crystal, case, theory, remark, A_iso(⁶⁹Ga) [MHz], ⁶⁹Ga anisotropic hyperfine parameter b (A∥ = a + 2b) [MHz]
wurtzite GaN, "pair made of a Be substitutional on Ga and an As substitutional on N (Be_Ga–As_N), charge 0, spin 1/2, about Cs symmetry, nucleus: Ga with 4 N at 1.94 to 1.95 Å, 4.77 Å from the atom with the most spin, mean of 2 alike", DFT-HSE06, the isotropic part lacks core polarization, 25.1, 5.02